DFT results

Lu2CrO6 in #121; TASK (remark: doubtful); mean electron mass: 1.76 electron masses
Rb2AcYTe3S in Pm; r²SCAN; mean electron mass: 0.54 electron masses
Ag2AlAsS4 in P1; LDA; mean electron mass: 0.45 electron masses
GaTaO4 in #12; r2SCAN+D3(BJ) (remark: doubtful); mean electron mass: 1.50 electron masses
Si7Ge5P16 in P1; r2SCAN+D3(BJ)-ATM (remark: doubtful); mean electron mass: 0.62 electron masses
Cu2CdSiSTeSe2 in Cm; GGA-PBEsol; mean electron mass: 0.08 electron masses
Na2PbBr4 in Cmmm; r²SCAN; mean electron mass: 0.57 electron masses
Na2RuZnC6N6 in #225; r²SCAN; mean electron mass: 0.74 electron masses
SrCa5S2Se4 in C2/m; r²SCAN (remark: doubtful); mean electron mass: 0.41 electron masses
AgAuAlGaSe4 in #82; r²SCAN; mean electron mass: 0.09 electron masses
NaBrF2 in #194; BEEF-vdW; mean electron mass: 0.89 electron masses
ordered ZnSe0.4Te0.6 in #160; GGA-PBEsol; mean electron mass: 0.08 electron masses
ordered Ba2Si0.75Ge0.25O4 in #6; r²SCAN; mean electron mass: 0.55 electron masses
Pb3Cd2S2Se3 in R3m; vdW-DF3-opt1 (remark: doubtful); mean electron mass: 0.15 electron masses
ordered LaSe0.25S0.75At in #8; rVV10; mean electron mass: 1.55 electron masses
CsNaLi2Te2 in P4mm; GGA-PBEsol; mean electron mass: 0.25 electron masses
Al3P2As in #31; LMBJ (remark: doubtful); mean electron mass: 0.36 electron masses
Pt3TeO2Se3 in #8; GGA-PBEsol (remark: doubtful: the gap is so narrow that the bands may be inverted); mean electron mass: 0.56 electron masses
CaIn2PbCl6 in R3; LDA; mean electron mass: 1.30 electron masses
LiSn2Cl5 in #1; HSE06; mean electron mass: 0.77 electron masses
ordered CaSi0.5Ge0.5O3 in #26; GGA-PBEsol; mean electron mass: 0.45 electron masses
LiVCoAl in #216; r²SCAN; mean electron mass: 0.54 electron masses
ZrRuTe in F-43m; r²SCAN; mean electron mass: 0.43 electron masses
BaTiP2O8 in #164; LDA+U; mean electron mass: 1.05 electron masses
ordered CuIn0.5Al0.5Te2 in #82; HSE06; mean electron mass: 0.13 electron masses
CaSc2Se4 in #97; r²SCAN; mean electron mass: 1.03 electron masses
Ba2C2Te in #12; WC; mean electron mass: 0.46 electron masses
AgHgBiF6 in #143; GGA-PBEsol (remark: doubtful); mean electron mass: 2.26 electron masses
InGa3Al2N6 in #156; GGA-PBEsol; mean electron mass: 0.20 electron masses
Zn2CdSe2Te in #36; GGA-PBEsol; mean electron mass: 0.08 electron masses
ordered Cs0.5Rb0.5I in #123; SCAN+rVV10; mean electron mass: 0.29 electron masses
ordered Mg0.5Cd0.5Se0.5Te0.5 in #160; GGA-PBEsol; mean electron mass: 0.12 electron masses